DFT results

- orthorhombic TiIr intermetallic [No. 65], +0.75% biaxial strain in the (001) plane: optB86b-vdW density of states N(E) averaged over approximately E$_{F}$ ± 0.2 eV 0.802 states/eV per atom, average band velocity magnitude at E$_{F}$ 3.528 10⁵ m/s, ΔE vs. the undeformed cell 2.102 meV per atom, mean in-plane normal stress in the tension-positive convention 3.255 GPa